Computed values

SrCa3Mn8O16 (space group Pm) by r²SCAN+U -> mean linear thermal expansion at 300 K in the full quasi-harmonic approximation by r2SCAN+U 11.9 10⁻⁶/K, share of the positive part of the expansion at 300 K that modes with a negative Grüneisen parameter cancel, by r2SCAN+U 0.00 %
scheelite-type lutetium orthovanadate by r²SCAN+U -> mean linear thermal expansion at 300 K in the full quasi-harmonic approximation by r2SCAN+U 6.9 10⁻⁶/K, share of the positive part of the expansion at 300 K that modes with a negative Grüneisen parameter cancel, by r2SCAN+U 0.00 % [experiment: LuVO4 (zircon, I41/amd): linear thermal expansion coefficient 6.34 10⁻⁶/K (298 to 1273 K, average over axes, high-temperature XRD)]